Crystal	System	Functional	Remark	Result
free-standing brookite TiO2(010) slab with 8 cation layers	indexed on a 9.2 × 5.4 × 5.1 Å cell, bare	r2SCAN+rVV10	not checked against measurements	mean metal–ligand bond distance ⟨d⟩ in metal layer 1 numbered from the surface and averaged over the two faces 1.873 Å; mean metal–ligand bond distance ⟨d⟩ in metal layer 2 numbered from the surface and averaged over the two faces 1.932 Å; mean metal–ligand bond distance ⟨d⟩ in metal layer 3 numbered from the surface and averaged over the two faces 1.940 Å; mean metal–ligand bond distance ⟨d⟩ in metal layer 4 numbered from the surface and averaged over the two faces 1.942 Å
a free-standing (010) film of 8 cation layers cut from antipolar orthorhombic (Pbca) HfO2	indexed on a 10.0 × 5.2 × 5.0 Å cell, bare	r2SCAN+rVV10	not checked against measurements	mean metal–ligand bond distance ⟨d⟩ in metal layer 1 numbered from the surface and averaged over the two faces 2.046 Å; mean metal–ligand bond distance ⟨d⟩ in metal layer 2 numbered from the surface and averaged over the two faces 2.124 Å; mean metal–ligand bond distance ⟨d⟩ in metal layer 3 numbered from the surface and averaged over the two faces 2.132 Å; mean metal–ligand bond distance ⟨d⟩ in metal layer 4 numbered from the surface and averaged over the two faces 2.132 Å
freestanding (100)-oriented film of θ-phase Al2O3 (C2/m, 6 cation layers thick)	indexed on a 11.8 × 2.9 × 5.6 Å cell, 2×1 cell, with 1 × (O replaced by 2 F) on each face per 33 Å² cell	r2SCAN+rVV10	not checked against measurements	mean metal–ligand bond distance ⟨d⟩ in metal layer 1 numbered from the surface and averaged over the two faces 1.795 Å; mean metal–ligand bond distance ⟨d⟩ in metal layer 2 numbered from the surface and averaged over the two faces 1.850 Å; mean metal–ligand bond distance ⟨d⟩ in metal layer 3 numbered from the surface and averaged over the two faces 1.850 Å
unsupported 6-cation-layer ZrO2 (101) slab cleaved from the tetragonal P42/nmc phase	indexed on a 3.6 × 3.6 × 5.2 Å cell, 1×2 cell, bare	r2SCAN+rVV10	not checked against measurements	mean metal–ligand bond distance ⟨d⟩ in metal layer 1 numbered from the surface and averaged over the two faces 2.135 Å; mean metal–ligand bond distance ⟨d⟩ in metal layer 2 numbered from the surface and averaged over the two faces 2.157 Å; mean metal–ligand bond distance ⟨d⟩ in metal layer 3 numbered from the surface and averaged over the two faces 2.158 Å
polar o-phase (Pca21) Hf0.5Zr0.5O2 (011) film with 12 layers of metal ions and vacuum on both sides	polar axis c, Hf and Zr in alternate planes, with 1 × (OH⁻ added on the positive face and H⁺ added on the negative face) per 37 Å² cell	r2SCAN+rVV10	not checked against measurements	mean cation–anion bond length in cation layer 1 (numbered from the positively polarized face) 2.083 Å; mean cation–anion bond length in cation layer 2 (numbered from the positively polarized face) 2.134 Å; mean cation–anion bond length in cation layer 3 (numbered from the positively polarized face) 2.143 Å; mean cation–anion bond length in cation layer 4 (numbered from the positively polarized face) 2.140 Å; mean cation–anion bond length in cation layer 5 (numbered from the positively polarized face) 2.140 Å; mean cation–anion bond length in cation layer 6 (numbered from the positively polarized face) 2.139 Å
a free-standing (11-20) film of 16 cation layers cut from wurtzite (P63mc) AlN	bare	r2SCAN+rVV10	not checked against measurements	mean metal–ligand bond distance ⟨d⟩ in metal layer 1 numbered from the surface and averaged over the two faces 1.807 Å; mean metal–ligand bond distance ⟨d⟩ in metal layer 2 numbered from the surface and averaged over the two faces 1.883 Å; mean metal–ligand bond distance ⟨d⟩ in metal layer 3 numbered from the surface and averaged over the two faces 1.893 Å; mean metal–ligand bond distance ⟨d⟩ in metal layer 4 numbered from the surface and averaged over the two faces 1.887 Å; mean metal–ligand bond distance ⟨d⟩ in metal layer 5 numbered from the surface and averaged over the two faces 1.888 Å; mean metal–ligand bond distance ⟨d⟩ in metal layer 6 numbered from the surface and averaged over the two faces 1.888 Å
10-cation-layer free-standing (0001) slab of hexagonal wurtzite GaN (P63mc)	bare	r2SCAN+rVV10	not checked against measurements; the relaxation didn't fully converge	mean cation–anion bond length in cation layer 1 (numbered from the positively polarized face) 1.947 Å; mean cation–anion bond length in cation layer 2 (numbered from the positively polarized face) 1.951 Å; mean cation–anion bond length in cation layer 3 (numbered from the positively polarized face) 1.947 Å; mean cation–anion bond length in cation layer 4 (numbered from the positively polarized face) 1.947 Å; mean cation–anion bond length in cation layer 5 (numbered from the positively polarized face) 1.946 Å; mean cation–anion bond length in cation layer 6 (numbered from the positively polarized face) 1.946 Å
unsupported (100) slab of rutile SnO2 (space group P42/mnm) containing 6 cation layers	at +2% biaxial strain, bare	r2SCAN+rVV10	not checked against measurements	mean metal–ligand bond distance ⟨d⟩ in metal layer 1 numbered from the surface and averaged over the two faces 2.058 Å; mean metal–ligand bond distance ⟨d⟩ in metal layer 2 numbered from the surface and averaged over the two faces 2.072 Å; mean metal–ligand bond distance ⟨d⟩ in metal layer 3 numbered from the surface and averaged over the two faces 2.074 Å
a free-standing (110) film of 3 cation layers cut from zinc blende (F-43m) ZnO	indexed on a 4.5 × 4.5 × 4.5 Å cell, bare	r2SCAN+rVV10	not checked against measurements	mean metal–ligand bond distance ⟨d⟩ in metal layer 1 numbered from the surface and averaged over the two faces 1.880 Å; mean metal–ligand bond distance ⟨d⟩ in metal layer 2 numbered from the surface and averaged over the two faces 1.971 Å